Relaxed structures from a DFT study of Cl on Se's site next to interstitial H in WSe2 (P63/mmc); 2H polytype, at the measured lattice

They can include metastable forms, forms that only their symmetry keeps from distorting, and reference structures, such as a clean host or a free molecule. Many lattices were held, and may come from another functional. Learned potentials proposed many of the starting structures, and made any amorphous part.

A supercell with the defect (1 Cl, 1 H, 47 Se and 24 W atoms), relaxed in r2SCAN:
73
Lattice="-9.846 5.6846 0 -9.846 -5.6846 0 3.282 0 12.96" pbc="T T T"
Se -3.253 -1.883 1.547
Se -6.549 -1.787 1.467
Se -14.665 0.895 1.465
Se -9.835 -1.964 1.615
Se -13.112 -1.888 1.583
Se -11.436 0.916 1.551
Se -8.188 0.949 1.58
Se -4.917 1 1.551
Se -1.613 0.964 1.601
Se -9.813 3.801 1.597
Se -6.609 3.826 1.613
Se -8.165 -4.717 1.709
W -6.334 -3.663 3.086
W -8.177 -0.966 3.233
W -14.766 -0.922 3.235
W -4.919 -0.908 3.194
W -1.635 -0.95 3.241
W -13.089 1.869 3.193
W -9.838 1.875 3.236
W -6.552 1.915 3.248
W -3.291 1.905 3.241
W -9.874 -3.826 3.333
W -11.459 -0.954 3.251
W -8.242 4.724 3.329
H -7.247 -4.184 4.312
Se -13.131 -1.88 4.905
Se -9.817 -1.903 4.93
Se -6.517 -1.896 4.863
Se -3.294 -1.909 4.863
Se -11.483 0.938 4.9
Se -8.191 0.931 4.901
Se -4.928 0.949 4.9
Se -1.74 0.928 4.926
Se -14.744 0.981 4.865
Se -9.904 3.704 4.923
Se -6.553 3.812 4.93
Cl -8.69 -5.022 5.235
Se -9.863 -3.783 8.07
Se -6.58 -3.794 8.053
Se -14.781 -0.944 8.058
Se -11.499 -0.946 8.061
Se -8.216 -0.947 8.058
Se -4.934 -0.947 8.057
Se -1.651 -0.946 8.062
Se -13.138 1.898 8.059
Se -9.858 1.895 8.063
Se -6.575 1.895 8.061
Se -3.295 1.897 8.061
Se -8.212 4.729 8.072
W -8.218 -4.737 9.728
W -13.143 -1.893 9.725
W -9.859 -1.891 9.729
W -6.577 -1.898 9.721
W -3.295 -1.894 9.727
W -14.783 0.95 9.723
W -11.501 0.947 9.728
W -8.215 0.947 9.726
W -4.936 0.948 9.725
W -1.655 0.949 9.729
W -9.858 3.789 9.73
W -6.571 3.789 9.731
Se -9.855 -3.786 11.395
Se -6.574 -3.79 11.392
Se -14.777 -0.94 11.395
Se -11.501 -0.949 11.392
Se -8.212 -0.948 11.392
Se -4.937 -0.946 11.389
Se -1.651 -0.945 11.393
Se -13.142 1.895 11.393
Se -9.853 1.896 11.393
Se -6.573 1.895 11.394
Se -3.295 1.898 11.393
Se -8.213 4.737 11.396

A supercell with the defect (1 Cl, 1 H, 47 Se and 24 W atoms), relaxed in HSE06:
73
Lattice="-9.846 5.6846 0 -9.846 -5.6846 0 3.282 0 12.96" pbc="T T T"
Se -6.547 -1.781 1.482
Se -14.663 0.896 1.479
Se -9.833 -1.963 1.629
Se -13.111 -1.884 1.594
Se -3.251 -1.882 1.557
Se -11.432 0.916 1.559
Se -8.186 0.949 1.592
Se -4.916 1.004 1.561
Se -1.611 0.966 1.612
Se -9.81 3.802 1.609
Se -6.609 3.828 1.627
Se -8.164 -4.717 1.728
W -6.333 -3.661 3.093
W -11.457 -0.952 3.25
W -8.176 -0.965 3.235
W -14.765 -0.921 3.236
W -4.914 -0.902 3.191
W -1.635 -0.95 3.239
W -13.083 1.871 3.189
W -9.837 1.876 3.235
W -6.549 1.916 3.247
W -3.291 1.907 3.238
W -9.876 -3.824 3.336
W -8.242 4.72 3.333
H -7.222 -4.171 4.34
Se -6.508 -1.887 4.849
Se -3.293 -1.908 4.846
Se -13.128 -1.879 4.891
Se -9.818 -1.897 4.919
Se -11.481 0.94 4.886
Se -8.188 0.934 4.888
Se -1.742 0.927 4.912
Se -14.733 0.987 4.85
Se -4.924 0.95 4.887
Se -9.908 3.704 4.91
Se -6.548 3.808 4.919
Cl -8.702 -5.029 5.202
Se -9.865 -3.786 8.081
Se -6.581 -3.794 8.067
Se -14.784 -0.947 8.071
Se -11.502 -0.948 8.073
Se -8.219 -0.949 8.072
Se -4.936 -0.948 8.071
Se -1.655 -0.949 8.074
Se -13.14 1.895 8.073
Se -9.86 1.893 8.076
Se -6.577 1.894 8.073
Se -3.297 1.894 8.074
Se -8.216 4.729 8.083
W -8.22 -4.74 9.727
W -13.145 -1.895 9.725
W -9.861 -1.893 9.728
W -6.579 -1.9 9.722
W -3.297 -1.896 9.728
W -14.785 0.948 9.724
W -11.503 0.945 9.729
W -8.217 0.945 9.727
W -4.939 0.946 9.726
W -1.658 0.947 9.729
W -9.861 3.788 9.73
W -6.575 3.787 9.731
Se -9.858 -3.789 11.381
Se -6.577 -3.793 11.379
Se -11.503 -0.951 11.381
Se -8.215 -0.95 11.379
Se -14.78 -0.942 11.381
Se -4.94 -0.95 11.377
Se -1.655 -0.948 11.381
Se -13.144 1.894 11.382
Se -9.856 1.893 11.38
Se -6.576 1.892 11.382
Se -3.298 1.896 11.381
Se -8.217 4.736 11.384

A supercell with the defect (1 Cl, 1 H, 47 Se and 24 W atoms), relaxed in PBEsol:
73
Lattice="-9.846 5.6846 0 -9.846 -5.6846 0 3.282 0 12.96" pbc="T T T"
Se -3.251 -1.883 1.538
Se -6.548 -1.788 1.464
Se -14.665 0.895 1.461
Se -11.432 0.914 1.543
Se -4.916 1.002 1.544
Se -9.832 -1.967 1.613
Se -13.11 -1.887 1.576
Se -8.185 0.949 1.573
Se -1.61 0.966 1.598
Se -9.809 3.802 1.595
Se -6.609 3.83 1.61
Se -8.164 -4.717 1.704
W -6.337 -3.667 3.092
W -11.458 -0.954 3.249
W -8.173 -0.964 3.232
W -1.635 -0.951 3.239
W -14.761 -0.92 3.233
W -4.914 -0.907 3.189
W -13.084 1.87 3.188
W -9.835 1.873 3.233
W -6.55 1.916 3.246
W -3.291 1.907 3.238
W -9.869 -3.828 3.337
W -8.24 4.729 3.333
H -7.241 -4.187 4.355
Se -13.128 -1.88 4.908
Se -9.815 -1.897 4.933
Se -6.509 -1.892 4.865
Se -3.293 -1.909 4.863
Se -11.481 0.939 4.901
Se -8.187 0.933 4.903
Se -4.925 0.947 4.901
Se -1.743 0.926 4.929
Se -14.734 0.984 4.867
Se -9.906 3.702 4.925
Se -6.546 3.81 4.932
Cl -8.714 -5.035 5.221
Se -9.864 -3.784 8.065
Se -6.581 -3.793 8.054
Se -14.784 -0.945 8.055
Se -11.501 -0.946 8.058
Se -8.218 -0.946 8.056
Se -4.936 -0.948 8.056
Se -1.654 -0.948 8.06
Se -13.14 1.898 8.057
Se -9.86 1.895 8.061
Se -6.577 1.895 8.058
Se -3.297 1.896 8.058
Se -8.216 4.731 8.068
W -8.22 -4.738 9.729
W -13.145 -1.893 9.725
W -9.861 -1.891 9.729
W -6.578 -1.897 9.724
W -3.297 -1.894 9.729
W -14.784 0.949 9.724
W -11.503 0.947 9.729
W -8.218 0.947 9.727
W -4.938 0.947 9.726
W -1.658 0.949 9.729
W -9.861 3.789 9.731
W -6.575 3.789 9.731
Se -9.858 -3.786 11.398
Se -6.576 -3.79 11.396
Se -14.78 -0.941 11.398
Se -11.503 -0.948 11.396
Se -8.214 -0.948 11.396
Se -4.938 -0.946 11.395
Se -1.653 -0.945 11.398
Se -13.143 1.895 11.399
Se -9.855 1.895 11.398
Se -6.575 1.895 11.398
Se -3.297 1.898 11.397
Se -8.215 4.737 11.4

A supercell with the defect (1 Cl, 1 H, 47 Se and 24 W atoms), relaxed in RPBE:
73
Lattice="-9.846 5.6846 0 -9.846 -5.6846 0 3.282 0 12.96" pbc="T T T"
Se -6.551 -1.786 1.443
Se -14.668 0.899 1.441
Se -3.254 -1.881 1.523
Se -11.436 0.92 1.525
Se -4.918 1.002 1.528
Se -9.834 -1.961 1.592
Se -13.112 -1.885 1.555
Se -8.188 0.954 1.553
Se -1.611 0.968 1.578
Se -9.811 3.806 1.577
Se -6.608 3.831 1.59
Se -8.168 -4.716 1.666
W -6.348 -3.668 3.085
W -11.461 -0.951 3.249
W -8.176 -0.961 3.232
W -14.762 -0.919 3.233
W -4.918 -0.908 3.194
W -1.636 -0.948 3.241
W -13.09 1.873 3.192
W -9.837 1.876 3.235
W -6.553 1.917 3.247
W -3.291 1.91 3.239
W -9.862 -3.826 3.332
W -8.238 4.738 3.329
H -7.266 -4.194 4.327
Se -13.129 -1.878 4.929
Se -6.52 -1.897 4.885
Se -3.295 -1.907 4.887
Se -11.485 0.941 4.922
Se -8.191 0.935 4.925
Se -4.928 0.95 4.923
Se -1.74 0.933 4.946
Se -14.748 0.984 4.886
Se -9.903 3.705 4.943
Se -9.817 -1.896 4.951
Se -6.549 3.814 4.951
Cl -8.703 -5.025 5.266
Se -6.578 -3.796 8.03
Se -14.78 -0.947 8.037
Se -11.498 -0.948 8.036
Se -8.214 -0.949 8.034
Se -4.931 -0.95 8.035
Se -1.65 -0.948 8.038
Se -13.136 1.895 8.035
Se -9.856 1.892 8.041
Se -6.573 1.893 8.036
Se -3.293 1.895 8.037
Se -9.862 -3.783 8.051
Se -8.21 4.725 8.052
W -8.216 -4.74 9.729
W -13.142 -1.895 9.726
W -9.858 -1.891 9.73
W -6.576 -1.901 9.722
W -3.293 -1.897 9.728
W -14.782 0.948 9.723
W -11.5 0.945 9.728
W -8.213 0.944 9.727
W -4.935 0.946 9.726
W -1.656 0.947 9.73
W -9.858 3.787 9.731
W -6.571 3.785 9.733
Se -9.855 -3.787 11.418
Se -6.572 -3.791 11.417
Se -11.5 -0.95 11.417
Se -8.209 -0.951 11.416
Se -14.776 -0.941 11.418
Se -4.936 -0.949 11.412
Se -1.65 -0.947 11.418
Se -13.14 1.893 11.418
Se -9.852 1.893 11.415
Se -6.571 1.892 11.42
Se -3.294 1.896 11.419
Se -8.213 4.735 11.421
